Computed values

| compound | symmetry | case | experimental value | functional | remark | result |
|---|---|---|---|---|---|---|
| Ba2O6SSr | Fm-3m | - | - | WC | - | hole mass (harmonic mean over directions) 1.952 m_e |
| GaAlN2 | P3m1 | - | - | optB86b-vdW | - | hole mass (harmonic mean over directions) 0.655 m_e |
| Mg5ZnSe6 | P4/mmm | - | - | DFT (LDA) | - | hole mass (harmonic mean over directions) 0.464 m_e |
| InN4Sc2Y | Pmmm | under biaxial strain of +3% in the (100) plane | - | vdW-DF | - | hole mass (harmonic mean over directions) 0.585 m_e |
| AlLiO6Sn2 | R3 | - | - | DFT-PBEsol | doubtful | hole mass (harmonic mean over directions) 1.838 m_e |
| PbZrO2I2 | P4mm | - | - | PBE+D3(BJ) | - | hole mass (harmonic mean over directions) 0.569 m_e |
| CaH9Re | P63/mmc | - | - | DFT-PBEsol | - | hole mass (harmonic mean over directions) 0.514 m_e |
| ordered Rb0.5K0.5PbI3 | P4/mmm | - | - | DFT-PBEsol | - | hole mass (harmonic mean over directions) 0.114 m_e |
| alpha-quartz SiO2 | P3221 | +1% uniaxial strain along [0001] | - | DFT-PBEsol | doubtful | hole mass (harmonic mean over directions) 3.680 m_e |
| AlInO3 | Cm | - | - | DFT (LDA) | doubtful | hole mass (harmonic mean over directions) 2.992 m_e |
| trigonal LiNbO3 | - | - | shear modulus = 68 GPa, Young's modulus = 170 GPa, C11 = 203 GPa (single crystal), C12 = 53 GPa (single crystal, constant field), C13 = 75 GPa (trigonal, single crystal, 293 K, ultrasonic) | DFT-PBE | - | hole mass (harmonic mean over directions) 2.049 m_e; shear modulus (Hill average) 55.19 GPa; Young's modulus (Hill average) 140.5 GPa; elastic constant C11 182.7 GPa; elastic constant C12 57.78 GPa; elastic constant C13 58.72 GPa |
| defect chalcopyrite CdGa2Se4 | - | under biaxial strain of +3% in the (001) plane | - | DFT-PBEsol | doubtful | hole mass (harmonic mean over directions) 0.314 m_e |
| rocksalt MgO | - | +1% strain applied along the [111] axis | - | DFT-r2SCAN | - | hole mass (harmonic mean over directions) 0.910 m_e |
| ordered In0.5Al0.5P0.5As0.5 | Pmm2 | +2% strain applied along the [100] axis | - | DFT-PBEsol | - | hole mass (harmonic mean over directions) 0.176 m_e; energy relative to the unstrained cell 2.736 meV/atom; uniaxial stress, positive in tension 1.828 GPa |
| TiO2 | P6222 | - | TiO2 (anatase, I41/amd): hole mass = 0.8 m_e (298 K) | DFT-PBE | doubtful | hole mass (harmonic mean over directions) 1.694 m_e |
| SeSn | - | free-standing 2D crystal, +1% in-plane biaxial strain | - | PW91 | - | hole mass (harmonic mean over directions) 0.174 m_e; energy relative to the unstrained cell 1.104 meV/atom; mean in-plane stress, positive in tension 0.470 N/m |